First-principles data

At the DFT (r2SCAN) level, Zr6N in P-31m shows a temperature coefficient of resistivity at 300 K of 0.36 % per K, a 77 K resistivity of 14 μΩ cm, a 300 K resistivity of a 8 nm line along the most conductive of the three axes of 100 μΩ cm, an electronic mean free path λ at T = 300 K weighted by contribution to the current of 3.5 nm, a Drude relaxation time at 300 K of 8.9 fs and an electronic part of the thermal conductivity at 300 K derived from the electrical resistivity via the W–F law of 8.1 W/(m K). At the DFT (r2SCAN) level, Zn3CaO4 in Cm shows a constant-volume specific heat (Cv, 298 K) of 0.538 J g⁻¹ K⁻¹. According to r2SCAN+U and HSE06, Fe2BaF8 in C2 (remark: signs depend on the cell's orientation) has a piezoelectric polarisation per unit strain, e14 of -0.32 C/m2, a piezoelectric polarisation per unit strain, e16 of -0.04 C/m2, a piezoelectric polarisation per unit strain, e21 of 0.06 C/m2, a piezoelectric polarisation per unit strain, e22 of 0.22 C/m2, a piezoelectric polarisation per unit strain, e23 of -0.03 C/m2 and a piezoelectric polarisation per unit strain, e25 of -0.01 C/m2. According to r2SCAN+rVV10, Al2BaSe4 in Cccm (evaluated at temperature T = 300 K) has a median speed of heat-carrying phonons along the highest-κ direction of 1.5 km s⁻¹ and a median lifetime of heat-carrying phonons along the direction of highest thermal conductivity of 9.4 ps. According to r2SCAN+U, CrPtSbO6 in P42nm (evaluated at temperature T = 600 K) has an ω at 50% κph accumulation of 92 cm-1 and an ω at 90% κph accumulation of 174 cm-1. According to DFT (r2SCAN), Ga2Nb3 in P4/mbm has a phonon cutoff frequency of 318 cm-1, an arithmetic mean of the phonon frequencies of 195 cm-1, a Debye temperature θD from the average phonon frequency of 373 K, a widest phononic band gap of 10 cm-1, a zero-point energy correction of 36.2 meV per atom and a constant-volume specific heat (Cv, 298 K) of 0.276 J g⁻¹ K⁻¹. According to DFT (r2SCAN), Cu3PO4 in P-3m1 has a pressure shift rate of the highest-frequency vibrational mode of 0.5 cm-1/GPa, a mode Grüneisen parameter γ(ω_max) of 0.03, a lowest mode Grüneisen parameter γi, excluding modes below 50 cm-1 of -2.6 and a B0 of 56 GPa. According to DFT (r2SCAN), Au5MnY3 in R-3 has a √⟨u_c²⟩ of Y at 298 K of 0.102 Å, a 298 K rms displacement ⟨u_⊥c²⟩^(1/2) of yttrium atoms of 0.101 Å, a √⟨u_c²⟩ of Mn at 298 K of 0.097 Å, a 298 K rms displacement ⟨u_⊥c²⟩^(1/2) of manganese atoms of 0.105 Å, a √⟨u_c²⟩ of Au at 298 K of 0.108 Å and a 298 K rms displacement ⟨u_⊥c²⟩^(1/2) of gold atoms of 0.113 Å. According to DFT (r2SCAN), ZnAuCuNi in Pmmm has an a-axis plasma energy of 6.2 eV, a plasma energy ħω_p in the b direction of 5.8 eV and a ħω_p,c of 4.1 eV. At the r2SCAN+SOC level, electrons in AuAlTe2 in Pccm shows a peak thermoelectric power factor per relaxation time at 900 K for a thermopower magnitude of 100 μV/K or more of 13 ×10¹⁰ W/(m K² s). At the r2SCAN+SOC level, p-type transport in SrP2O6 in P21/c (remark: The holes are so heavy that they may hop rather than move in bands, which the calculation assumes) shows a maximum power factor divided by relaxation time at 300 K of 4.2 ×10¹⁰ W/(m K² s), a maximum power factor divided by relaxation time at 600 K of 4.0 ×10¹⁰ W/(m K² s) and a maximum power factor divided by relaxation time at 900 K of 3.5 ×10¹⁰ W/(m K² s). According to DFT (r2SCAN), SrS3 in P-421m has a phonon cutoff frequency of 471 cm-1, a frequency of the highest longitudinal optical (LO) mode at the Γ point of 471 cm-1, an arithmetic mean of the phonon frequencies of 196 cm-1, a Debye temperature θD from the average phonon frequency of 377 K, a widest phononic band gap of 186 cm-1 and a zero-point energy correction of 36.5 meV per atom. At the DFT (r2SCAN) level, BaCoN3 in C2/m shows a computed electronic band gap of 0.53 eV. At the DFT (r2SCAN) level, orthorhombic CaTiO3 in Pnma shows a position of the strongest Raman peak of 253 cm-1, a % of total integrated Raman intensity in the dominant peak of 17, an absolute Raman efficiency of the dominant peak of 89 ×10⁻⁹ per cm per sr, a Raman efficiency summed over all modes of 530 ×10⁻⁹ per cm per sr and an average electronic dielectric constant of 5.64. Experiment gives it an electronic permittivity of 6.3 (perovskite). At the r2SCAN+SOC level, holes in HgCdTe2 in I-42d (remark: The undoped crystal's own electrons and holes change the coefficient by 10 μV/K or more up to 10¹⁸ per cm³ at 300 K, up to 10¹⁹ at 600 K and up to 10¹⁹ at 900 K, and the second set's often at heavier doping and lower temperature too. Those values, of which some even have their sign reversed, hang on the gap, and on giving electrons and holes the same relaxation time. r2SCAN usually makes a gap too narrow. HSE06 gives these bands a gap of 0.48 eV) shows a Seebeck coefficient at 900 K and a carrier concentration of 1e+18 cm⁻³ of -72 μV/K, a Seebeck coefficient at 900 K and a carrier concentration of 1e+19 cm⁻³ of 102 μV/K, a Seebeck coefficient at 900 K and a carrier concentration of 1e+20 cm⁻³ of 210 μV/K and a Seebeck coefficient at 900 K and a carrier concentration of 1e+21 cm⁻³ of 86 μV/K. At the r2SCAN+rVV10 level, Fe2RaSe4 in I4/m (evaluated at temperature T = 300 K) shows an ω at 50% κph accumulation of 74 cm-1 and an ω at 90% κph accumulation of 266 cm-1. At the DFT (r2SCAN) level, Hf3N4 in C2/m shows an E_hull of 0.0 meV per atom, an E_coh of 7.34 eV atom⁻¹, a crystal density of 10.69 g cm⁻³ and a formation energy per atom including spin-orbit coupling of -1.871 eV atom⁻¹. Experimentally, Hf3N4 (cubic (c-Hf3N4), I-43d) has a density of 13.06 g/cm³. According to DFT (r2SCAN), Ba3HfSn2O9 in P-3m1 has a computed electronic band gap of 3.37 eV. At the DFT (r2SCAN) level, ordered Hf0.5Zr0.5O2 in P-4m2 shows a thermal pressure slope ∂Pth/∂T along a at 300 K of 6.4 MPa/K, a b-axis thermal pressure coefficient at 300 K of 6.4 MPa/K and a thermal pressure slope ∂Pth/∂T along c at 300 K of 5.4 MPa/K. At the DFT (r2SCAN) level, La2WO6 in P212121 shows a static εr of 21.8. According to DFT (r2SCAN), CaNbF7 in P21/m (at 300 K) has a frequency at which the normalised accumulated lattice thermal conductivity for 100 nm crystallites reaches 50% of 77 cm-1 and a frequency at which the normalised accumulated lattice thermal conductivity for 100 nm crystallites reaches 90% of 547 cm-1. At the hybrid DFT (HSE06) level, BeZn3Se4 in P-43m shows a clamped-ion dielectric permittivity ε(∞) of 5.92, a refr. index of 2.43, a linear birefringence of 0.000, a reflectance in the transparent region below the gap of 0.174 and an electronic polarizability of 25.2 Å³ per formula unit. At the r2SCAN+SOC level, electron transport in SnCdAg2Te4 in I-42m (remark: The undoped crystal's own electrons and holes change the coefficient by 10 μV/K or more up to 10¹⁸ per cm³ at 300 K, up to 10¹⁹ at 600 K and up to 10¹⁹ at 900 K, and the second set's often at heavier doping and lower temperature too. Those values hang on the gap, and on giving electrons and holes the same relaxation time. r2SCAN usually makes a gap too narrow. HSE06 gives these bands a gap of 0.38 eV) shows a Seebeck coefficient at 900 K and a carrier concentration of 1e+18 cm⁻³ of -73 μV/K, a Seebeck coefficient at 900 K and a carrier concentration of 1e+19 cm⁻³ of -116 μV/K and a Seebeck coefficient at 900 K and a carrier concentration of 1e+20 cm⁻³ of -151 μV/K. According to DFT (r2SCAN), CaGe(PO4)2 in C2/c (at 600 K) has a lattice thermal conductivity along the a axis of 1.8 W/(m K), a κL,b of 3.2 W/(m K) and a lattice thermal conductivity along the c axis of 2.3 W/(m K). According to DFT (r2SCAN), Ni3CdN in Pm-3m has a ħω_p of 3.5 eV, an rms Fermi velocity of 0.33 ×10⁶ m/s, a total DOS at the Fermi level (both spins) of 0.48 per eV per atom, an electron–phonon coupling constant λ of 0.76, a λtr of 0.64 and an energy below which phonons contribute 50% of the transport coupling constant λtr of 14 meV. According to DFT (r2SCAN), orthorhombic MoGe2 (remark: without LO-TO splitting) has a highest Γ-point phonon frequency of 299 cm-1. At the r2SCAN+U level, WMnCa2O6 in R3 (evaluated at temperature T = 600 K) shows a lattice thermal conductivity along the a axis of 2.4 W/(m K), a κL,b of 2.4 W/(m K) and a lattice thermal conductivity along the c axis of 1.9 W/(m K). According to DFT (r2SCAN), Ca5As4P4 in C2/m (evaluated at temperature T = 300 K) has a single-grain lattice thermal conductivity κl (a axis, 100 nm grain) of 2.4 W/(m K), a grain-interior phonon thermal conductivity parallel to b at 100 nm grain size of 2.0 W/(m K) and a κL ∥ c (within one 100 nm grain) of 2.7 W/(m K). At the HSE06+SOC level, p-type transport in SrGe6N8 in Imm2 shows a maximum power factor divided by relaxation time at 300 K of 17 ×10¹⁰ W/(m K² s), a maximum power factor divided by relaxation time at 600 K of 27 ×10¹⁰ W/(m K² s) and a maximum power factor divided by relaxation time at 900 K of 30 ×10¹⁰ W/(m K² s). According to DFT (r2SCAN), GaLa2P in Cmcm has an electron–phonon coupling constant λ of 0.34, a percentage of the electron-phonon coupling constant λ from the three lowest branches of 31 %, a superconducting transition temperature of 0.00 K, a superconducting critical temperature Tc (anisotropic calculation) of 0.20 K, an electronic heat capacity coefficient renormalised by electron-phonon coupling of 5.9 mJ/(K² mol of formula units) and a total DOS at the Fermi level (both spins) of 0.47 per eV per atom. According to DFT (r2SCAN), MnLaSbO in P4/nmm (evaluated at temperature T = 600 K) has a lattice thermal conductivity along the a axis of 3.6 W/(m K), a κL,b of 3.6 W/(m K) and a lattice thermal conductivity along the c axis of 1.7 W/(m K). According to DFT (r2SCAN), HfZr2Ni4Bi2Sb2 in I-42m (at 600 K) has a lattice thermal conductivity along the a axis of 3.1 W/(m K), a κL,b of 3.1 W/(m K) and a lattice thermal conductivity along the c axis of 2.7 W/(m K).